Simulation summary

scalar-relativistic Hartree-Fock gives the Kr–Ru pair (neutral atoms, isolated) (spin treatment: unrestricted, state: lowest found) (remark: unlike r2SCAN's) a net number of unpaired spins at a separation of 0.3 Å of 2, a net number of unpaired spins at a separation of 0.4 Å of 0.00, a net number of unpaired spins at a separation of 2 Å of 4 and a net number of unpaired spins at a separation of 2.2 Å of 4.
r2SCAN+rVV10 gives a 3-atom molybdenum cluster supported on monolayer HfS2 in the 1T phase (not reacted with the substrate) (remark: this method missed its lab check; rests on an intact structure that is metastable against reacting with the surface) an energy of the heaped or upright form less the flat-lying form of -0.35 eV.